DFT results

At the r2SCAN meta-GGA level, the C_As–H_i center in zinc-blende AlAs (charge -2, C2v symmetry, local vibrational mode: the 5th highest of 14) shows a Δω_harm (¹²C→¹³C at defect C) of -20.6 1/cm.
At the LAK on r2SCAN geometries level, a Ga atom (bonded to 5 O; 2.75 Å from the defect) at an O vacancy with one H 3.2 Å away (charge -1; as H on metal; the missing O was bonded to 1 In, 1 Ga and 2 Zn; the metals nearest to the vacant site are Ga at 1.5 Å, In at 1.9 Å, Zn at 2.2 Å, In at 3.0 Å and In at 3.6 Å) in amorphous InGaZnO_x (In/Ga/Zn molar ratio 2/1/2) (remark: such values missed their lab check; a learned potential made the glass; metals trap two of the electrons, and in HSE06 such forms are almost never as stable as charge +1) shows a ⁷¹Ga C_Q of 23.6 MHz.
According to HSE06 at r2SCAN's lattice, the Be_B–H_i center in cubic BAs (charge 0, Cs symmetry, local vibrational mode: the 2nd highest of 5, mainly a stretch of As-H) has an ω_harm (64-site cell, 1 k-point) of 1254 1/cm.
According to r2SCAN + transition-state theory with a kT/h prefactor, a Si dangling bond (backed by two Si and one Ge, a centre of the Pb family) near the interface of SiO2 on Si0.75Ge0.25(001) coherently strained to Si (0.9 Å into the Si0.75Ge0.25 from interface 1, total charge 0, reaction: Si-H + NH3 → Si-NH2 + H2) (remark: one path at one site in one model; not checked against measurements) has a log10 of the ZPE-corrected forward rate constant in s⁻¹ at 125 °C of -4.2, a log10 of the ZPE-corrected forward rate constant in s⁻¹ at 400 °C of 3.0, a log10(k_rev/s⁻¹) with zero-point energy correction at 125 °C of -4.4 and a log10(k_rev/s⁻¹) with zero-point energy correction at 400 °C of 2.9.
According to harmonic transition-state theory on RPBE//rev-vdW-DF2, the reaction Rh(C2H4)2(acac)* → Rh(CH3C(O)CHC(CH2)O)(C2H4)2* + H* on Rh(211) precovered with 5.6 CH3 per nm² (1.78 nm² cell, acac: acetylacetonate) (remark: may be too fast, as any rise to the separated fragments isn't counted) has a log10 of the reactive sticking coefficient at 300 °C, neglecting site blocking by the layer of -41.0.
At the PBEsol at r2SCAN's lattice level, the N_O–Zr_La center in hexagonal La2O3 (space group P-3m1) (charge 0, at a 4-fold site of O, C3v symmetry, local vibrational mode: the 2nd highest of 2, mostly of atoms other than the defect's N) (remark: its lab check passed, but had no case like this; may lie within the host's longitudinal optical band) shows a harm. freq. of 554 1/cm.
At the r2SCAN meta-GGA level, NbAl3 (space group I4/mmm) (D022 structure, in tension along [001], other stresses relaxed) (remark: past the first instability in r2SCAN) shows an ε_trans (⊥ load, ⊥ [100]) at ε_axial = +17.5% of -1.2 %, an ε_trans (⊥ load, ⊥ [100]) at ε_axial = +20% of -1.3 %, an ε_trans (⊥ load, ⊥ [100]) at ε_axial = +22.5% of -1.5 %, an ε_trans (⊥ load, ⊥ [100]) at ε_axial = +25% of -1.6 %, an ε_trans (⊥ load, ⊥ [100]) at ε_axial = +27.5% of -1.7 % and an ε_trans (⊥ load, ⊥ [100]) at ε_axial = +30% of -1.8 %.
At the r2SCAN+rVV10//rev-vdW-DF2 level, the elementary step CH3CH(C)NCHCNC(CH2)CH2* + * → CH3CH(C)NCHCNC(CH)CH2* + H* on Ni(111) (remark: not checked against measurements) shows a reaction energy at infinite separation of the adsorbed species of 0.51 eV.
According to RPBE//rev-vdW-DF2, SiH2CH3/Ti5Si3(0001) with mixed Si/Ti termination (remark: the same calculation in rev-vdW-DF2 missed its lab check; the program warned about an electronic state) has a formation energy (gas-phase references: CH4, SiH4, H2) of -1.03 eV.
According to r2SCAN meta-GGA, a freestanding [2-1-10]-oriented nanowire, 0.98 nm in diameter, of Pd2Al3 (space group P-3m1) (longitudinal transport at 300 K, one 20-atom Al12Pd8 unit per period) (remark: not checked against measurements) has a ballistic conductance at E − EF = -0.2 eV of 8.44 G₀, a ballistic conductance at E − EF = -0.1 eV of 8.22 G₀, a ballistic conductance at E − EF = +0.1 eV of 8.37 G₀ and a ballistic conductance at E − EF = +0.2 eV of 7.84 G₀.
According to r2SCAN meta-GGA, VSi2 (space group P6_222) (C40 crystal, shear plane (0001), shear direction [-12-10], cell otherwise free to relax) has a strain normal to the shear plane at 19.2% shear strain of 1.7 %, a strain normal to the shear plane at 20.1% shear strain of 1.9 %, a strain normal to the shear plane at 21% shear strain of 2.0 % and a strain normal to the shear plane at 24.5% shear strain of 1.7 %.
At the harmonic transition-state theory on r2SCAN+rVV10//rev-vdW-DF2 level, the reaction Ru(PhEt)(chd)* + O* → Ru(PhEt)* + cyclo[CH(O)CH2CH2CHCHCH]* on Ru(10-15) (PhEt: ethylbenzene, chd: 1,3-cyclohexadiene) (remark: the same calculation in rev-vdW-DF2 missed its lab check on barriers; a bond is so stretched that an adsorbate may be little more than its pieces; an adsorbate's ring lies on the surface, and has nearly left its metal; the saddle is only one stage's, and another may be higher; the barrier may be too low, as DFT didn't follow the whole path; the barrier may be far too high, as the path may not begin at the reactant's lowest pose; the path may not begin at the reactant's pose; DFT didn't follow the whole path; the saddle is mainly another motion than the bond's breaking) shows a log10 k_fwd (s⁻¹ per site, unit coverages) at 200 °C of -18.8, a log10 k_fwd (s⁻¹ per site, unit coverages) at 300 °C of -13.3 and a log10 k_fwd (s⁻¹ per site, unit coverages) at 400 °C of -9.5.